Simulation summary

In2Ga2AsP3 (Fmm2) / PBEsol / energy of mixing from InGaP2 and InGaAs2 in the P-4m2 structure 3.502 meV/atom